Calculated properties

Ru₃Sn₇ [Im-3m], point defect Cd_Sn (4-fold site), substituted fraction x = 1/28
functional: r2SCAN+D3(BJ)-ATM
remark: doubtful
substitutional energy: 0.84 eV